Computed values

* GaN:B (16.7 cat%), layered hexagonal structure with the layers fixed flat, ε_xx = ε_yy = -3% referred to the wurtzite phase's (0001) plane, one SQS realization, Ga₄₀B₈N₄₈: r2SCAN+rVV10 effective coordination number of Ga 3.2, mean bond length of Ga 1.849 Å, effective coordination number of B 3.0, mean bond length of B 1.466 Å, effective coordination number of N 2.5, mean bond length of N 1.696 Å
* orthorhombic titanium chloride Ti₇Cl₁₆ [Pnnm]: optB88-vdW//rev-vdW-DF2 (remark: not checked against measurements; open d shells are described poorly without a U) harmonic free energy of formation at 200 °C (from solid Ti and Cl2 gas at 1 bar) -1.526 eV/atom, harmonic free energy of formation at 300 °C (from solid Ti and Cl2 gas at 1 bar) -1.469 eV/atom, harmonic free energy of formation at 400 °C (from solid Ti and Cl2 gas at 1 bar) -1.412 eV/atom
* reaction 2 NH* → NH2* + N* on N/Ti-terminated TiN(100): harmonic transition-state theory on r2SCAN+rVV10//rev-vdW-DF2 (remark: the same calculation in rev-vdW-DF2 missed its lab check on barriers) log10 of the forward rate constant in s⁻¹ (200 °C, per site at unit coverages) -0.5, log10 of the forward rate constant in s⁻¹ (300 °C, per site at unit coverages) 1.6, log10 of the forward rate constant in s⁻¹ (400 °C, per site at unit coverages) 3.2, log10 of the backward rate constant in s⁻¹ (300 °C, per site at unit coverages) 6.3
* rocksalt-structured GaN with 12.5% of its cation sites taken by Mg and 12.5% by Hf, zero external stress, random alloy modelled by one Ga₃₆Mg₆Hf₆N₄₈ SQS: r²SCAN (remark: the same calculation in r2SCAN+rVV10 missed its lab check) energy relative to the wurtzite phase 549.8 meV per formula unit
* gas-phase reaction SnH2I2 → SnHI2 + H: r2SCAN-D4//PBE0-D3(BJ) bond dissociation enthalpy at 298 K 270.7 kJ/mol
* polar orthorhombic (Pca21) Hf0.5Zr0.5O2 with Ga on 6.25% of the cation sites, Sc on 6.25% of the cation sites and compensating vacancies on 3.12% of the O sites, stress-free, one quasi-random Hf14Zr14Ga2Sc2O62 cell: HSE (remark: not checked against measurements; the polar phase is strongly distorted; a more distorted form of the stress-free polar phase is lower) mean optical permittivity 4.43
* gaseous CoOF⁺, quartet, cation of: fluorooxocobalt: B2GP-PLYP-D3(BJ)//ωB97X-D3(BJ) (remark: a ground state's spin is unsure) electronic energy of the sextet relative to the quartet 0.12 eV
* gaseous AlF2Cl: r2SCAN+rVV10 dimerisation energy (per dimer, negative if bound) -2.20 eV
* the intermediate in the aqueous cleavage of the Ge-S bond of Ge(OH)3-SGeH3 (a cluster model of sulfur-passivated germanium) by HF2⁻, 3 further explicit waters, etchant at 1 mol/L, associative path; at this point: adduct: B3LYP-D4/C-PCM Ge-S distance (bond to the leaving group) 2.238 Å, Ge-F distance (new bond) 1.942 Å, angle between the new bond and the bond to the leaving group 86 degrees
* bixbyite In₂O₃ [Ia3̄], rhodium on the indium site, neutral defect on the S₆ indium site: r2SCAN + T-matrix and Boltzmann transport (remark: this method missed its lab check) threshold defect concentration (lowering the lattice thermal conductivity at 300 K by 10%) 3.6e+20 cm⁻³
* 4H-SiC [P6₃mc], nitrogen interstitial complexed with fluorine on the carbon site, 4H polytype, charge +1, spin 1/2, on the hexagonal site of C, about Cs symmetry, nucleus: Si with 4 C at 1.88 Å, 4.26 Å from the atom with the most spin: HSE (remark: a lower, rearranged state exists; the isotropic part lacks core polarization) principal ²⁹Si hyperfine value (smallest in size) -8.23 MHz, principal ²⁹Si hyperfine value (middle in size) -8.75 MHz, principal ²⁹Si hyperfine value (largest in size) -20.4 MHz
* C₂H₄* dissociation to CH₂CH* + H* at the (111) surface of nickel: RPBE//rev-vdW-DF2 (remark: not checked against measurements) reaction energy (each species adsorbed separately) 0.13 eV
* monoclinic HfO₂(010) slab contacted on both sides by TiN(001), Hf atom (bonded to 6 O at 1.99 to 2.26 Å and 1 N at 2.69 Å; 2.7 Å into the monoclinic HfO2(010) from the electrode's outer plane) in a stack: r2SCAN ΔSCF (remark: atoms' shifts narrowly missed their lab check; one small model of the interface; the stack has a lower, rebuilt form; a final state screened by an electron from the metal, up to 1 eV under the poorly screened one; the oxide's binding energies are probably too high) difference of the Hf 4f binding energy from that of gaseous HfF4 (the solid's counted from the Fermi level, and the gas's from the vacuum level) -8.18 eV
* Mo(110) surface with a 1/2 ML (2×1) oxygen overlayer in threefold sites, C atom (in C4H10Ga; bonded to 3 H and C; one of 2 alike) of reacted GaEt3 (split into C4H10Ga (on O) and C2H5 (on Mo)), at a coverage of 0.89/nm²: RPBE ΔSCF on r2SCAN+rVV10 geometries (remark: its lab check passed, but had no case like this; other products may be lower; the hole is probably overscreened in this small cell) core-level C 1s binding energy (from the Fermi level, calibrated to one measured line) 285.00 eV
* iPrOH adsorbed on a free monolayer of WSe2, coverage 0.66 per nm², intact: r2SCAN+rVV10 (remark: not checked against measurements) adsorption energy (negative if bound) -0.34 eV
* hydroxylated monoclinic ZrO2(-111), with 4.5 bridging OH per nm², surface O atom (bonded to H, and to Cl of the adsorbate; donating an H bond to O; 1.2 Å above the adsorbate-free surface's top heavy atom) beside reacted Cl2 (split into Cl (on Zr) and ClHO (with OH from the slab, on Zr)), coverage 0.75 per nm²: r2SCAN ΔSCF on r2SCAN+rVV10 geometries (remark: its lab check passed, but had no case like this; other products may be lower; less sure, as electrons probably drifted into a level that the hole pulls down) core-level O 1s binding energy (from the vacuum level of the adsorbate-free surface, calibrated to one measured line) 537.20 eV, core-level O 1s binding-energy shift (relative to the substrate's own line) 2.54 eV, final-state (screening) part of the O 1s shift (relative to the substrate's own line) 0.55 eV
* the reaction cyclo[C(CH)CCCHCH]* → CHC(C)CHCHC* on Si-terminated NiSi2(111): harmonic transition-state theory on rev-vdW-DF2 (remark: this method missed its lab check on barriers; the saddle has no imaginary mode on a rigid slab) log10 of the forward rate constant in s⁻¹ (200 °C) -5.4, log10 of the forward rate constant in s⁻¹ (300 °C) -2.1, log10 of the forward rate constant in s⁻¹ (400 °C) 0.2
* SiFI(ads) → SiF(ads) + I(ads) on NiSi(111) with mixed Ni/Si termination: rev-vdW-DF2 (remark: this method missed its lab check; the surface itself rearranges; an adsorbate has partly split; the saddle has no imaginary mode on a rigid slab; the saddle is mainly another motion than the bond's breaking) activation barrier from the adsorbed reactant 0.11 eV
* amorphous SiO₂ with 4.1 OH/nm², reaction [C2H3O2]* + Hf(OtBu)4 → OtBu* + [C2H3O2]Hf(OtBu)3 (Hf(OtBu)4 = tetrakis(tert-butoxo)hafnium) at a full inhibitor layer of acetic acid (bound by AcOH + OH* → C2H3O2* + H2O; 3.4 per nm²), lateral cell area: 1.45 nm²: r2SCAN+rVV10 (remark: an unconfirmed saddle; one patch of a glass that a learned potential made; the slab has a lower form) reacting Hf-O distance at the transition state (shorter of two) 2.52 Å, reacting Hf-O distance at the transition state (longer of two) 3.70 Å, reacting O-Si distance at the transition state (shorter of two) 1.66 Å, reacting O-Si distance at the transition state (longer of two) 2.42 Å
* one Al atom on freestanding single-layer h-BN with an isolated N monovacancy, transition state for permeation through the layer: r2SCAN+rVV10 deformation energy of the sheet 7.73 eV
* wurtzite GaN [P63mc], Ga on N's site, charge -2, atom: N with 4 Ga at 1.90 to 1.99 Å, 3.3 Å from the defect: HSE06 ΔSCF on r2SCAN geometries (remark: such values missed their lab check) core-level N 1s binding-energy shift (relative to the perfect crystal) -1.10 eV
* bond scission of adsorbed CH₂C(CH₂)NCH that gives CH₂C(CH₂)N* and CH* on the Si-terminated (111) surface of CoSi₂: optB88-vdW//rev-vdW-DF2 (remark: not checked against measurements) reaction energy (each species adsorbed separately) 0.20 eV
* amorphous indium zinc oxide (1:5 In:Zn) with one O replaced by N, mean over sites, E_F = E_CBM, vs. ½N₂ and ½O₂: DD-PBE0 (remark: a learned potential made the glass; not checked against measurements, and a related check on crystals missed; a single hole may be bound too weakly) formation energy (charge 0) 4.75 eV
* gas-phase dissociative ionization e⁻ + TiCl4(OMe2) → TiCl3(OMe2) + Cl⁺ + 2 e⁻: r2SCAN-D4//ωB97X-D3(BJ) (remark: not checked against measurements) thermochemical threshold energy at 0 K 16.52 eV
* InGaZnO₄ in the amorphous state, O atom (bonded to 2 In, 1 Ga and 1 Zn; to 2 In and 2 Ga without the defect; 3.10 Å from the defect) at an O vacancy (charge 0; the missing O was bonded to 1 In and 2 Ga; nearest metals Ga at 1.6 Å, Ga at 1.8 Å, In at 2.3 Å, Zn at 2.9 Å and Zn at 3.0 Å): HSE06 on r2SCAN geometries (remark: such values missed their lab check; a learned potential made the glass) quadrupole coupling C_Q of ¹⁷O -3.33 MHz
* bare Cu(111) slab, reaction [C5H4N]* + Ru(EtCp)2 → EtCp* + [C5H4N]Ru(EtCp)* (Ru(EtCp)2 = bis(ethylcyclopentadienyl)ruthenium) at a full inhibitor layer of pyridine (bound by pyridine → C5H4N* + ½ H2; 4.7 per nm²), at a gas pressure of 10 Pa, in a 1.48 nm² simulation cell: transition-state theory on optB88-vdW//r2SCAN+rVV10 (remark: not checked against measurements; from a constrained structure, not a true saddle; with estimated vibrations) log10 of the rate constant of the reaction from the adsorbed state in s⁻¹ (250 °C) -44.1
* amorphous Al₂O₃ with 7.2 OH/nm², reaction O-H* + MoCl5 → O-MoCl4* + HCl at a full inhibitor layer of (dimethylamino)trimethylsilane (bound by SiMe3(NMe2) + H* → SiC3H9* + C2H7N; 2.7 per nm²), lateral cell area: 1.11 nm²: rev-vdW-DF2//r2SCAN+rVV10 (remark: not checked against measurements; one patch of a glass that a learned potential made; the slab has a lower form) transition-state energy (relative to the separated reactants) 0.68 eV, activation barrier (from the adsorbed state) 1.26 eV, shift of the transition-state energy by the inhibitor (inhibited less uninhibited surface, each at its best site) 1.70 eV, reaction energy (from the separated reactants to the adsorbed products) 0.39 eV, reaction energy (from the separated reactants to the separated products) -0.08 eV
* gas-phase dissociative ionization e⁻ + AlMe2(acac) → AlMe2 + acac⁺ (rearranged) + 2 e⁻, acac: acetylacetonato: PBE0-D3(BJ)//ωB97X-D3(BJ) (remark: not checked against measurements) thermochemical threshold energy at 0 K 14.11 eV
* reaction RhCl(PF3)2(g) → Rh(s) + 2 PF3(g) + 1/2 Cl2(g): RPBE//rev-vdW-DF2 (remark: this method missed its lab check, putting depositions too far uphill) electronic reaction energy 0.99 eV, reaction free energy with each gas at 1 bar (200 °C) -0.13 eV, reaction free energy with each gas at 1 bar (300 °C) -0.34 eV, reaction free energy with each gas at 1 bar (400 °C) -0.54 eV
* Cu interstitial in a-Sc₂O₃, Fermi level at the middle of the band gap: DD-PBE0 on r2SCAN geometries (remark: not checked against measurements; a learned potential made the glass) most stable charge state 1 e
* the gas-phase dissociative ionization e⁻ + AsHPh → AsPh⁺ + H + 2 e⁻: ωB97M-V//ωB97X-D3(BJ) (remark: not checked against measurements) thermochemical threshold energy at 0 K 10.60 eV
* bare W(110) slab, reaction Hthd → C11H19O2* + H* (in which further bonds part too; Hthd = 2,2,6,6-tetramethyl-3,5-heptanedione (enol)), lateral cell area: 1.48 nm²: r2SCAN+rVV10 (remark: this method missed its lab check on barriers) activation barrier (from the adsorbed state) 0.62 eV, transition-state energy (relative to the separated reactants) -2.53 eV